Simulation summary

* Sr2OTe in R-3m: PBE lowest Γ-point phonon frequency excluding acoustic modes (imaginary reported as negative) 83.46 cm-1
* calcium mercury phosphide (CaHg2P2) in I4/mmm: LDA heat of formation -0.31 eV atom⁻¹
* Si2CGe in P3m1, +0.75% uniaxial strain along [1-100]: PBEsol unit-cell parameter a 3.396 Å, unit-cell parameter c 18.01 Å, theoretical density 3.918 g/cm³, mean NN distance 2.052 Å, shortest bond length from Si to its first coordination sphere 1.893 Å, largest Si–ligand distance in the first coordination shell 2.337 Å
* indium in Pm-3m: rSCAN density of states N(E) averaged over approximately EF ± 0.2 eV 0.517 states/eV per atom, mean Fermi velocity ⟨vF⟩ 13.83 10⁵ m/s
* lithium bismuth niobium oxide (Li2BiNbO6) in Amm2, +3% uniaxial strain along [010]: PBEsol energy relative to the unstrained structure 3.101 meV per atom, tension-positive uniaxial stress 2.055 GPa
* LuTiNi11 intermetallic in Imm2: PBE volume 12.2 A^3/atom
* NiAs-type palladium antimonide: PBE theoretical density 8.969 g/cm³, mean NN distance 2.782 Å, unit-cell parameter a 4.140 Å, unit-cell parameter c 5.693 Å, avg. NN distance at the Pd site (8 neighbors) 2.798 Å [experimental value: density 9.41 g/cm³ (sudburyite, calculated from X-ray cell), a = 4.078, c = 5.591 Å (NiAs type)]
* zirconium tantalum carbide (ZrTa2C3) in C2/m: PBE (remark: doubtful: it includes the strain energy of another functional's geometry) energy relative to the ordered P21/m structure 1.495 meV per atom
* RbCoP3O9 in P-6c2: PBE+U largest atomic spin magnetic moment 2.790 μ_B
* TiNbMo4 intermetallic in P2/m, at 3 GPa: r2SCAN volume 15.8 A^3/atom
* NbW3S7Se in Pm, +1.5% uniaxial strain along [010]: vdW-DF2 (remark: doubtful) density of states N(E) averaged over approximately EF ± 0.4 eV 0.234 states/eV per atom
* BeTeO4 in I-4, +1.8% shear strain between [100] and [001]: PBEsol energy relative to the unstrained structure 0.239 meV per atom, shear stress τ 0.307 GPa
* indium gallium arsenide (InGa2As3) in Imm2, at 1 GPa: GFN1-xTB (tight binding) K0 65 GPa
* B1 niobium carbide: WC elastic modulus C44 171.8 GPa, ν_VRH 0.228, vL (polycrystal) 8.737 km s⁻¹, speed of sound (shear waves, polycrystal) 5.187 km s⁻¹, Debye temperature from elastic constants 766.9 K [experimental value: C44 150 GPa (rock salt, single crystal), Poisson's ratio 0.22 (cubic, 293 K), Debye temperature 742 K (from elastic constants, per gram-atom of alloy)]
* rutile tin dioxide in P4_2/mnm, +3% biaxial strain in the (001) plane, other dimensions held: LDA (remark: doubtful) energy relative to the unstrained structure 24.53 meV per atom
* ordered Sn0.5Si0.5O2 in Pc, +1% biaxial strain in the (001) plane: HSE06@PBE calculated energy band gap 4.34 eV